First-principles data

Q: What does PBEsol give for Fe2Hf3Si4 (C2/m)?
A: The volume is 14.7 A^3/atom.

Q: What does PBEsol give for TaTiHf₄ (Amm2, no. 38)?
A: The volume is 20.0 A^3/atom.

Q: What does r²SCAN give for Rh₄AlHf₅ (P4/mmm, no. 123) (under 6 GPa)?
A: The volume is 16.8 A^3/atom.

Q: What does r2SCAN+D3(BJ) give for ZrHf₂Se₄Te₂ (P-3m1, no. 164) ((0001) plane strained biaxially by +1%)?
A: The volume is 27.5 A^3/atom.